According to ωB97X-D3(BJ), the bimolecular gas-phase exchange SiH3Br + AlH3 → SiH4 + AlH2Br has a Si-H distance (new bond in the first product) of 1.48 Å, a Si-H Mayer bond order (new bond in the first product) of 0.96, a Hirshfeld charge on the Si in the first product of 0.29 e, a Al-Br distance (new bond in the second product) of 2.25 Å, a Al-Br Mayer bond order (new bond in the second product) of 1.18 and a Hirshfeld charge on the Al in the second product of 0.49 e.
According to HSE06, an O vacancy holding one H in amorphous In-Ga-Sn-Zn oxide (In:Ga:Sn:Zn = 2:1:1:2) (Fermi level at the conduction band minimum, against ½O2 and ½H2) (remark: a learned potential made the glass; not checked against measurements; some of its traps are shallow in r2SCAN, and may ionise in a larger cell; at some sites another trap is over 1 eV lower) has a standard deviation over sites of the formation energy (charge -1) of 0.51 eV.
At the r2SCAN level, F migration by the interstitial mechanism in Ta4N5 (space group I4/m) (on the way F takes a site of N and pushes that atom out) (remark: not checked against measurements; the barrier for three-dimensional diffusion is at rougher settings; one hop wasn't confirmed by a DFT saddle, so a barrier may be higher) shows a migration barrier for diffusion in three dimensions (without zero-point energy) of 3.55 eV and a migration barrier for diffusion in three dimensions (with zero-point energy) of 3.55 eV.
According to rev-vdW-DF2, PH* → H* + P* on Pt(111) (remark: the saddle is mainly another motion than the bond's breaking) has a P-H distance in the transition state (breaking bond) of 1.46 Å, a magnitude of the transition state's imaginary frequency (rigid slab) of 607 cm-1, a net Bader charge on the adsorbate in the transition state of 0.37 e and a zero-point correction to the forward barrier of -0.06 eV.
At the r2SCAN+rVV10//rev-vdW-DF2 level, dissociation of adsorbed SiH2I2 into SiH2I* and I* on Si-terminated MoSi2(112) (tetragonal phase) bearing 1.8 C6H6 per nm² (periodic surface cell of 1.65 square nanometres) (remark: not checked against measurements; an adsorbed state may be short-lived) shows a reaction energy (each species adsorbed separately) of -1.17 eV.
According to ωB97M-V//ωB97X-D3(BJ), gas-phase WCl5(NiPr2) fragmentation yielding WCl5 and NiPr2 (remark: not checked against measurements) has a bond dissociation energy at 0 K of 1.69 eV.
At the r2SCAN level, an O atom (bonded to 4 In at 2.08 to 2.59 Å) in indium zinc oxide (amorphous, 1 In per 1 Zn) (quenched sample no. 5, free of defects) (remark: such values missed their lab check; a learned potential made the glass) shows a quadrupole coupling C_Q of ¹⁷O of 2.66 MHz and a field-gradient asymmetry η of 0.86.
At the RPBE level, the Σ3 (111)[1-10] symmetric tilt CSL boundary in CsCl-type NiAl with Ni substituted by Ta (areal solute density 1/0.57 nm⁻²) (remark: not checked against measurements; the fracture surfaces are metastable) shows a Rice-Wang change in the work of separation per solute atom (negative if embrittling) (solute at its most stable site on either fracture surface) of -0.63 eV.